Calculated properties

Task: estimate the DFT-LDA result for WTiSi2 (P-6m2).
Answer: Debye temperature from elastic constants 448.6 K

Task: estimate the revPBE result for rock-salt CrN (Fm-3m) (remark: not the ground state).
Answer: Debye temperature from elastic constants 687.6 K

Task: estimate the DFT (PBE) result for YScInN3 (Imm2).
Answer: Debye temperature from elastic constants 552.4 K

Q: What does DFT (PBEsol) give for In4PAs2Sb (Pmm2) (remark: doubtful)?
A: The Debye temperature from elastic constants is 215.1 K.